Simulation summary

According to HSE06 with spin-orbit coupling, 2H-SiC (space group P63mc) has a HSE06 lowest direct band gap minus fundamental band gap, both including spin–orbit coupling of 1.94 eV.